Simulation summary

1. bixbyite In2O3, Os replacing In (Os_{In}), charge +1, spin 1, on the In site with 6 O at a mean 2.18 Å, about Ci symmetry, nucleus: Os with 6 O at 1.99 to 2.05 Å, part of the defect and with the most spin: hybrid DFT (HSE06) (remark: transition-metal guests' couplings missed their lab check; much of the isotropic part may be the PAW potential's error; the PAW potential made test molecules' isotropic parts too large; the orbital term is left out, and may be large; the isotropic part lacks core polarization; in a test radical the isotropic part was over 25% off the all-electron value) isotropic ¹⁸⁹Os hyperfine coupling a -332 MHz